First-principles data

We ran rev-vdW-DF2//r²SCAN+rVV10 on the reaction BuSH → SH* + C4H9* (BuSH = butanethiol) on clean copper (110) surface (1.08 nm² surface unit cell) (remark: not checked against measurements) and found that its reaction energy with the products still adsorbed, referenced to the separated reactants is -1.59 eV.
When a Cl atom (bonded to Si, and to Rh of the surface) of intact adsorbed SiCl2 on adsorbate-free Rh(111) (adsorption density 1.01 nm⁻²) is calculated with r²SCAN ΔSCF on r²SCAN+rVV10 geometries (remark: its lab check passed, but had no case like this; at best metastable, as a reacted form is lower), the Fermi-referenced Cl 2p3/2 XPS binding energy calibrated to a single measured peak is 198.75 eV.
We ran r2SCAN on F on O's site next to Na on Mg's site in MgO (Fm-3m) (in its lowest form at each charge) (remark: not checked against measurements) and found that its relaxation volume of the defect with charge 0 is 5.4 Å³, its minimum dE_f/dε over defect orientations for biaxial tensile strain in the (001) plane, charge state 0 is -103 meV/%, its largest (most positive or least negative) strain derivative of the formation energy among defect orientations, (001) biaxial tension, q = 0 is -65 meV/%, its strain derivative of the defect formation energy for uniaxial stress along [110] (tensile strain positive), charge state 0, minimum over defect orientations is -49 meV/% and its highest slope of formation energy vs. tensile strain among defect orientations, uniaxial stress along [110], charge 0 is -31 meV/%.
We ran ωB97X-D3(BJ) on gaseous OsOF4⁺ (doublet, cation of: tetrafluorooxoosmium) and found that its internuclear separation R(Os–O) is 1.615 Å, its center-to-ligand Os-F separation is 1.802 Å, its smallest F–Os–F bond angle is 85 deg, its largest angle subtended at Os by two F atoms is 145 deg and its bond angle ∠(F–Os–O) is 107 deg.
When zinc-blende-type ZnO alloyed with Be at a cation fraction of 8.33% (zero stress, one Zn₄₄Be₄O₄₈ special quasirandom structure (SQS)) is calculated with HSE06 on r²SCAN+rVV10 geometries (remark: not checked against measurements), the ΔE_v relative to wurtzite (anion alignment) is 0.00 eV and the CBM offset from the wurtzite phase with alignment at the anions is -0.11 eV.
When HfO₂:Ba (Pca2₁, 3.12% cation-site substitution, 1.56% of O sites vacant for charge balance) ((111)-oriented film, ε = 0% (biaxial), one Hf₃₁BaO₆₃ special quasirandom structure, monodomain, x1 along the long cell axis, x3 along P referenced to fluorite) is calculated with r2SCAN (remark: not checked against measurements), the C11 is 364 GPa, the C22 is 379 GPa, the C33 is 383 GPa, the C23 is 122 GPa, the C13 is 104 GPa and the C12 is 134 GPa.
When an extra Mo atom in borosilicate glass with four B to 15 Si (charge 0, mean over cells' lowest sites) is calculated with r²SCAN+rVV10 on r²SCAN geometries (remark: not checked against measurements; the glass is a bond-switching model), the heat of solution relative to bulk Mo is 4.99 eV and the solution energy relative to a free Mo atom is -0.99 eV.
When an ordered monolayer of the phosphonic acid C12H24F3O3P (R-PO(OH)2 → RPO3H* + H*, R = 12,12,12-trifluorododecyl, H* on a surface anion) on clean monoclinic WO₃(001) is calculated with BEEF-vdW on rev-vdW-DF2 geometries (remark: not checked against measurements; a small difference, which magnifies errors; at one density or more, protons moved, so the layer isn't quite the equation's product), the incremental reaction energy per added molecule (1.84 → 3.69 nm⁻², negative if exothermic) is -1.9 eV.
We ran r²SCAN+rVV10//rev-vdW-DF2 on solid GeCl4 (molecular crystal, space group P21/c, 4 formula units per primitive cell) (remark: the same calculation in rev-vdW-DF2 missed its lab check on differences between like compounds; melting and decomposition are ignored) and found that its vapour pressure at -100 °C expressed as log₁₀(p/Pa) is -1.2, its vapour pressure at -50 °C expressed as log₁₀(p/Pa) is 2.1, its vapour pressure at 0 °C expressed as log₁₀(p/Pa) is 4.1, its vapour pressure at 25 °C expressed as log₁₀(p/Pa) is 4.8 and its equilibrium sublimation temperature at p = 1 Torr is 224 K.
When iron at an interstitial site (Feᵢ) in m-HfO₂ (charge +1, spin 3/2, about Ci symmetry, nucleus: Hf with 7 O at 2.08 to 2.26 Å and 1 Fe at 2.48 Å, 2.48 Å from the atom with the most spin, mean of 2 alike) is calculated with HSE06 (remark: hardly checked against measurements for such a metal; the isotropic part lacks core polarization), the hafnium-177 hyperfine interaction tensor eigenvalue closest to zero is -5.40 MHz, the ¹⁷⁷Hf principal hyperfine coupling constant (middle by magnitude) is -5.79 MHz and the largest-magnitude principal value of the ¹⁷⁷Hf hyperfine tensor is -7.18 MHz.
When an adlayer of acac on Ru(10-11) (0.93 nm² cell, acac: acetylacetonate) is calculated with r²SCAN+rVV10//rev-vdW-DF2 (remark: not checked against measurements), the mean formation energy per adsorbate at 1.1 per nm², referenced to CH₄(g), H₂O(g) and H₂(g) is 3.27 eV, the mean formation energy per adsorbate at 2.2 per nm², referenced to CH₄(g), H₂O(g) and H₂(g) is 3.57 eV, the mean formation energy per adsorbate at 3.2 per nm², referenced to CH₄(g), H₂O(g) and H₂(g) is 4.10 eV and the mean formation energy per adsorbate at 4.3 per nm², referenced to CH₄(g), H₂O(g) and H₂(g) is 4.78 eV.
We ran RPBE//rev-vdW-DF2 on the reaction Ni(tmeda)Cl2* → Ni(CH3N(CH2)CH2CH2N(CH3)CH3)Cl2* + H* on Al/Ni-terminated NiAl(110) precovered with 6.1 Cl per nm² (1.64 nm² cell, tmeda: tetramethylethylenediamine) (remark: the search may have missed a lower arrangement of the layer; the barrier may be too low, as DFT didn't follow the whole path; may be bound too weakly, as this method favours another spin) and found that its forward barrier E_a,fwd, referenced to the adsorbed reactant is 1.46 eV and its ΔΔE_TS (covered − clean, each vs. gas phase) is -0.09 eV.